Simulation summary

The Si_C-F_C complex in 4H-carborundum (4H polytype, charge 0, spin 1/2, on the quasi-cubic site of C and the quasi-cubic site of C, about C1 symmetry, nucleus: Si with 4 C at 1.85 to 1.90 Å, 2.97 Å from the atom with the most spin) was studied in r²SCAN on HSE06 geometries (remark: the isotropic part lacks core polarization), where its ²⁹Si isotropic hf coupling (Axx + Ayy + Azz)/3 equals -24.5 MHz and its axial component b of the ²⁹Si hyperfine tensor (A∥ = a + 2b) equals -1.11 MHz.